Calculations on an H atom (neighbours Ga at 1.54 Å (which has 3 O); nearest O at 2.86 and 2.86 Å) at an O vacancy holding one H (charge -1; as H on metal; the missing O was bonded to 3 In and 1 Ga; nearest metals Ga at 1.9 Å, In at 2.6 Å, In at 2.7 Å, In at 3.1 Å and Ga at 3.2 Å) in InGaZnO4 in a low-density amorphous state at 5.53 g/cm³ with LAK on r²SCAN geometries (remark: such values missed their lab check, which had only other elements; a learned potential made the glass; metals trap two of the electrons, and in HSE06 such forms are almost never as stable as charge +1; includes a lasting rearrangement of the glass) yield a nuclear quadrupole coupling constant C_Q of ²H of 0.081 MHz and a quadrupolar asymmetry of 0.04.